{"compound": "Aurivillius-phase strontium bismuth niobium oxide", "space_group": "Cmc2₁", "method": "r2SCAN", "maximum squared thickness-shear coupling factor [%]": 53.8, "maximum clamped-film piezoelectric constant e_31,f [C/m2]": 3.67, "maximum harvesting FOM (e_31,f)²/(ε_0ε_r) [GPa]": 16.9}